Calculations on PtLaCa [Cmcm, #63] with GGA-PBEsol yield an enthalpy of formation of -0.73 eV per atom. With HSE06+D3(BJ), we obtain for PtSnTiS6 [P3m1, #156] an enthalpy of formation of -0.87 eV per atom. Calculations on VAg3S2Se2 [Cmm2, #35] with LDA (remark: doubtful: it includes the strain energy of another functional's geometry) yield an enthalpy of formation of -0.31 eV per atom. Calculations on Cu2BiYO4 [P-6m2, #187] (2/2 SL) with HSE06 yield an enthalpy of formation of -1.70 eV per atom. Calculations on Ni4HfMg [F-43m, #216] with LDA yield an enthalpy of formation of -0.46 eV per atom. Calculations on W2GeSi3 [Amm2, #38] with LDA (remark: doubtful: it includes the strain energy of another functional's geometry) yield an enthalpy of formation of -0.31 eV per atom. With r²SCAN, we obtain for PbMgCs2S4 [I-42m, #121] an enthalpy of formation of -1.09 eV per atom. With GGA-PBEsol, we obtain for CaAs2 [P21/m, #11] an enthalpy of formation of -0.75 eV per atom. Calculations on Ga3Mg2 [R-3m, #166] with PET-OMat-S (machine-learned potential) yield an enthalpy of formation of -0.07 eV per atom. Calculations on W4TaMo [Cmmm, #65] with r²SCAN yield an enthalpy of formation of -0.06 eV per atom. Calculations on SbTe2Se3 [Pm, #6] with r²SCAN-L yield an enthalpy of formation of -0.03 eV per atom. With rSCAN, we obtain for TaCsAs2 [I-42d, #122] an enthalpy of formation of -0.38 eV per atom. With r²SCAN+rVV10, we obtain for Bi3GaSeTe5 [Pm, #6] an enthalpy of formation of -0.28 eV per atom. With MS0, we obtain for boron arsenate [F-43m, #216] an enthalpy of formation of -1.58 eV per atom. With optPBE-vdW, we obtain for AgPdRhZr [Pmmm, #47] an enthalpy of formation of -0.57 eV per atom. With r²SCAN, we obtain for In2Cu2PtPdZr2 [P-4m2, #115] an enthalpy of formation of -0.60 eV per atom.